First-principles data

Within PET-MAD-S 1.6+D3(BJ) (machine-learned potential), InGa5As6 (Cm) is found to have a cell volume per atom of 23 Å^3/atom.